Simulation summary

We ran r2SCAN+rVV10 on Cs4InCl5 (space group No. 79) and found that its volume is 38.6 Å³ per atom.
We ran DFT (r2SCAN) on Li3CrPu2S6 (space group C2/m) and found that its distance to the convex hull is 54 meV atom⁻¹, its E_coh is 4.36 eV per atom and its density ρ is 5.26 g/cm³.
We ran r2SCAN+rVV10 on K2AuVSe4 (space group Fddd) and found that its K 3p electron count per atom (filled states) is 6.0, its occupied K 3p band centre relative to the VBM is -13.82 eV, its Au 5d electron count per atom (filled states) is 9.5, its occupied Au 5d band centre relative to the VBM is -3.98 eV, its V 3d electron count per atom (filled states) is 3.8 and its occupied V 3d band centre relative to the VBM is -2.44 eV.
We ran r2SCAN+rVV10 on CdInPS (space group R3m) and found that its volume is 25.3 Å³ per atom.
We ran r2SCAN+rVV10 on CsScSn2Cl8 (space group No. 147) and found that its ΔHf is -1.84 eV per atom.
When TlGeVI6 (space group No. 149) is calculated with hybrid DFT (HSE06), the largest magnitude of the magnetisation integrated over one V-centred atomic sphere is 2.52 μB and the largest magnitude of the magnetisation integrated over one Ge-centred atomic sphere is 0.12 μB.
We ran r2SCAN+rVV10 on KMn2Cr3Te8 (space group No. 12) and found that its μ_Mn is 4.13 μB.
When Ca2CuGe2 (space group C2/m) is calculated with DFT (r2SCAN), the C11 is 111 GPa, the C12 is 34.4 GPa, the C13 is 29.8 GPa, the C22 is 131 GPa, the C23 is 34.1 GPa and the C33 is 117 GPa.
When Ca2AuGa4Al3 (space group P-4m2) is calculated with DFT (r2SCAN), the real part of the relative permittivity at 633 nm is 0.81 and the Im(ε) at 633 nm is 23.
When Zr3PdIn4 (space group No. 123) is calculated with DFT (r2SCAN), the main component Vzz of the EFG tensor at Pd is 2.41 ×10²¹ V/m², the asymmetry parameter of the electric field gradient at Pd is 0.00, the absolute value of the nuclear quadrupole coupling constant of palladium is 38.5 MHz and the frequency of the uppermost Pd NQR line is 11.6 MHz.
When LaEuGe2O7 (space group No. 5) is calculated with DFT (r2SCAN), the magnetization M is 0.55 μ_B/atom.
We ran r2SCAN+U on MgNi3(P2O7)2 (space group No. 14) and found that its distance to the convex hull is 40 meV atom⁻¹ and its density ρ is 3.95 g/cm³.
When Na2Mn3Br8 (space group No. 166) is calculated with r2SCAN+U+rVV10, the hole eff. mass (ab plane) is 1.7 m₀.
We ran DFT (r2SCAN) on BaAuAl (space group No. 198) and found that its C_abs/V of a small sphere in water (400–700 nm) is 21 μm²/μm³ and its C_abs/V of a small sphere in water (700–1350 nm) is 4.9 μm²/μm³.
We ran DFT (r2SCAN) on Ti3AuO (space group No. 63) and found that its C44 is 80.2 GPa, its C55 is 85.2 GPa and its C66 is 84.7 GPa.
When HfRhGa (space group No. 189) is calculated with DFT (r2SCAN), the real part of the relative permittivity at 633 nm is 17 and the Im(ε) at 633 nm is 16.